Crystal, Symmetry, System, Functional, Remark, Result
MgBaCO3F2, "P6_3/m, hexagonal", -, r²SCAN+D4, -, theoretical energy band gap 6.49 eV
AlGa3S4Te2, Cm, -, r2SCAN, -, mean atomic volume 26.0 Å^3/atom
NbTaSr2O7, "Cm, monoclinic", -, r2SCAN, -, mean atomic volume 17.8 Å^3/atom
NbLaO4, "Cmc2_1, orthorhombic", -, LDA, doubtful: it includes the strain energy of another functional's geometry, heat of formation -3.52 eV per atom
HfV3Ga2C2, P3m1, on the lattice of HfV3Al2C2, r2SCAN, -, "phonon contribution to the basal-plane electrical resistivity at 300 K 31.07 μΩ·cm; ρc (phonon-limited, 300 K) 60.48 μΩ·cm; λe-ph 0.331; electronic mean free path at T = 300 K 5.303 nm"
MgZr3Ti2, P4/mmm, -, EAM (force field), -, B0 103 GPa
Co3Ba2S5, "Cmmm, orthorhombic", -, HSE06, not the ground state, mean atomic volume 24.7 Å^3/atom
GeBiSe3, "R-3, rhombohedral", -, r²SCAN+D3(BJ), -, ρ 6.189 g/cc; mean nearest-neighbour distance 2.490 Å; a 6.869 Å; unit-cell edge length c 20.43 Å; average Ge-site bond length (4 nearest neighbors) 2.373 Å